compound  space group  system  method  remark  γ_surf [J/m²]
BaPd4Sn12  Im-3  (111) surface  r2SCAN  -  0.69
SrLa3Y3HfO12 (100) surface  P1, no. 1  -  r2SCAN  -  1.19
KNa2Sb (011) surface  Pmmn, no. 59  -  r2SCAN  -  0.30
Ti3BO (100) surface  Pnma, no. 62  -  PBEsol  -  2.65
NbGe2  P6222  (11-20) surface  r2SCAN  -  1.62
Cu3GaIr4Os2Ta2S16  I-42m  (001) surface  r2SCAN  may be polar  0.74
ordered BiSbTe0.5Se2.5 (100) surface  P2_1/m, no. 11  -  r2SCAN+rVV10  -  0.22
Cr2N (21-31) surface  P-31m, no. 162  -  r2SCAN  -  1.95
TcRu3 (101) surface  Pmm2, no. 25  -  r2SCAN  -  3.08
Ho3Ru3InGa8 (110) surface  Pm-3m, no. 221  -  r2SCAN  -  1.45
Fe6InSn (0001) surface  P-6m2, no. 187  -  r2SCAN  -  1.58
Co7BeSi3 (01-18) surface  R3m, no. 160  -  PBEsol  -  2.43
VSn2  Fddd  (011) surface  PBEsol  -  1.11
ZnZrN2 (011) surface  Pna2_1, no. 33  -  r2SCAN  may be polar  1.72
LaFe3O6 (11-1) surface  C2, no. 5  -  r2SCAN  -  0.78
Sr3Ca5Mn8O24  Pmc21  (001) surface  r2SCAN  -  1.36
TiV2O4 (110) surface  Fd-3m, no. 227  -  r2SCAN+U  -  1.81
ZrMoO5 (010) surface  C2/c, no. 15  -  r2SCAN  -  0.53
Ag2HgGeTe4  I-42m  (101) surface  r2SCAN+D4  -  0.33
MgAl2Se4 (100) surface  P-42m, no. 111  -  r2SCAN+rVV10  -  0.57
Li5Cd2In2Bi5 (100) surface  C2/m, no. 12  -  r2SCAN+rVV10  -  0.31
antiperovskite Mg3SbN (310) surface  -  -  r2SCAN  -  1.09
Li3NbTe4 (100) surface  P-43m, no. 215  -  r2SCAN  -  0.20
BeInAl2SiN5 (30-4) surface  P2_1, no. 4  -  r2SCAN  -  1.95